DFT results

With PET-MAD-S 1.6 (machine-learned potential), we obtain for rhombohedral NaLiCaMgBr<sub>6</sub> [R3, #146] a C44 of 14.73 GPa, a highest zone-center phonon frequency of the computed cell of 251.7 cm⁻¹, an alloy formation enthalpy from the R3 parent compounds Li<sub>2</sub>CaMgBr<sub>6</sub> and Na<sub>2</sub>CaMgBr<sub>6</sub> of 6.452 meV per atom, a ν<sub>H</sub> of 0.283, a speed of sound (longitudinal, polycrystalline) of 3.437 km/s and an aggregate shear-wave velocity V<sub>S</sub> of 1.891 km/s.

With PET-OMat-S (machine-learned potential), we obtain for tetragonal V<sub>3</sub>Mn<sub>2</sub>Fe [P4/mmm, #123] a C44 of 87.60 GPa, a ν<sub>H</sub> of 0.292, a speed of sound (longitudinal, polycrystalline) of 6.876 km/s, an aggregate shear-wave velocity V<sub>S</sub> of 3.725 km/s and an elastic Debye temperature θ<sub>D</sub> of 543.1 K.

Calculations on stannite Ag2CdGeSe4 [I-42m] with DFT (PBEsol) yield a C44 of 20.71 GPa, a ν<sub>H</sub> of 0.379, a speed of sound (longitudinal, polycrystalline) of 3.630 km/s, an aggregate shear-wave velocity V<sub>S</sub> of 1.603 km/s and an elastic Debye temperature θ<sub>D</sub> of 182.6 K.

Calculations on tetragonal Zr<sub>8</sub>Si [I4/mmm, #139] with PET-OMat-S (machine-learned potential) yield a C44 of 48.42 GPa, a ν<sub>H</sub> of 0.345, a speed of sound (longitudinal, polycrystalline) of 4.630 km/s, an aggregate shear-wave velocity V<sub>S</sub> of 2.252 km/s and an elastic Debye temperature θ<sub>D</sub> of 270.0 K.

Calculations on Ca2MnI6 [P-31m] with rVV10 yield a C44 of 5.88 GPa, a largest local magnetic moment (spin contribution) of 4.540 μB and a ν<sub>H</sub> of 0.289.

Calculations on tetragonal KNaTa<sub>2</sub>O<sub>6</sub> [P4/mmm, #123] with SevenNet-0 (machine-learned potential) yield a C44 of 80.22 GPa, a highest zone-center phonon frequency of the computed cell of 880.1 cm⁻¹, a ν<sub>H</sub> of 0.262, a speed of sound (longitudinal, polycrystalline) of 7.034 km/s, an aggregate shear-wave velocity V<sub>S</sub> of 3.994 km/s and an elastic Debye temperature θ<sub>D</sub> of 564.2 K.

Calculations on tetragonal RuIrO<sub>4</sub> [I4<sub>1</sub>md, #109] with SevenNet-0 (machine-learned potential) yield a C44 of 54.80 GPa, a ν<sub>H</sub> of 0.386, a speed of sound (longitudinal, polycrystalline) of 5.907 km/s, an aggregate shear-wave velocity V<sub>S</sub> of 2.546 km/s and an elastic Debye temperature θ<sub>D</sub> of 386.4 K.

Calculations on tetragonal FePdAl<sub>2</sub> [P4/mmm, #123] with SevenNet-l3i5 (machine-learned potential) yield a C44 of 94.55 GPa, a ν<sub>H</sub> of 0.348, a speed of sound (longitudinal, polycrystalline) of 6.918 km/s, an aggregate shear-wave velocity V<sub>S</sub> of 3.344 km/s and an elastic Debye temperature θ<sub>D</sub> of 476.3 K.